DFT (r2SCAN) gives a Zn atom (bonded to 3 O; to 4 O without the defect; 2.38 Å from the defect) at an O vacancy holding two H (charge +2; as one H on metal and a hydroxyl; the missing O was bonded to 1 In, 1 Ga and 2 Zn; nearest metals Ga at 1.8 Å, In at 2.1 Å, Zn at 2.4 Å, Zn at 2.5 Å and In at 3.5 Å) in a-InGaZnO4 obtained at a quenching rate of 270 K ps⁻¹ (remark: not checked against measurements; a learned potential made the glass; without the cell's charged background, about 0.2 eV higher per unit of positive charge; with the core hole its sign may differ) a Zn 1s XPS binding energy shift (initial-state approximation) referenced to the mean of all Zn sites in the defect-free film of 0.65 eV and an initial-state Zn 1s core-level binding energy shift relative to the same atom in the defect-free structure of 0.61 eV.